According to r2SCAN with HSE06 band edges, the Re3B–InP (100) interface (remark: this method failed its lab check) has a Schottky barrier Φ_n of 0.44 eV and a Schottky barrier Φ_p of 0.90 eV.

At the r2SCAN with HSE06 band edges level, the PtSi–Si (111) interface, with F segregated at the interface (remark: this method failed its lab check) shows a Schottky barrier Φ_n of 0.64 eV and a Schottky barrier Φ_p of 0.48 eV.